Simulation summary

Compound; Space group; Case; Method; Result
Mg₂BN₂Br; C2/c; at 300 K; r²SCAN; "lattice thermal conductivity (a) 4.6 W/(m K); lattice thermal conductivity (b) 4.5 W/(m K); lattice thermal conductivity (c) 4.1 W/(m K)"
KLiBeF₄; P6₃; -; r²SCAN; "mean on site force constant (K) 34 N/m; mean on site force constant (Li) 97 N/m; mean on site force constant (Be) 314 N/m; mean on site force constant (F) 136 N/m"